NiAs-type SnCu (P63/mmc) (ε_biax = +2.4% in the (10-10) plane, all other strains zero) was studied in TM, where its theoretical band gap equals 0.00 eV. Within SCAN+rVV10, Ni2Ga2Si (P-3m1) is found to have a theoretical band gap of 0.00 eV. K2SiAs2 (Ibam) was studied in PBEsol+D3(BJ), where its theoretical band gap equals 0.97 eV. Within HSE03, Fe3GaAl2 (P4/mmm) (remark: doubtful: it relaxed to a cell whose proportions differ from the given one's by over 8%) is found to have a theoretical band gap of 0.00 eV. RbYSe2 (R-3m) (using the RbScSe2 cell parameters) was studied in DD-PBE0, where its theoretical band gap equals 2.59 eV. HgGaBr (P3m1) (using the HgGaCl cell parameters) was studied in HSE (remark: doubtful: the gap is so narrow that the bands may be crossed or inverted), where its theoretical band gap equals 0.14 eV. Within HSE, ZrPt8 (I4/mmm) (on the lattice of WPt8) is found to have a theoretical band gap of 0.00 eV. Within r²SCAN, BeTe (F-43m) (+1.5% uniaxial strain along [001], other dimensions held) is found to have a theoretical band gap of 2.35 eV. In experiments on unstrained BeTe (zinc blende, F-43m), the band gap is 2.8 eV (300 K, indirect, optical reflection). ordered BiSeBr0.5Cl0.5 (Pm) was studied in HSE06+D3(BJ), where its theoretical band gap equals 1.68 eV. Within HSE, HfPdNi2Ge2 (P4mm) is found to have a theoretical band gap of 0.00 eV. CdBe3S2Te2 (Pm) was studied in HSE, where its theoretical band gap equals 2.27 eV. Within HSE, ZrTi2AgN (P4/mmm) (uniaxial strain ∥ [110]: +1%) is found to have a theoretical band gap of 0.00 eV. Within DD-RSH-CAM, KSnClI2 (P21/m) is found to have a theoretical band gap of 3.41 eV. KHIBr (P63mc) was studied in HSEsol, where its theoretical band gap equals 5.06 eV. Au4Te2SeS (Cm) was studied in HSE (remark: doubtful: it relaxed to a cell whose proportions differ from the given one's by over 8%), where its theoretical band gap equals 0.00 eV. Hf4RhIn (P4/mmm) (+1.2% biaxial strain in the (001) plane) was studied in HSE, where its theoretical band gap equals 0.00 eV.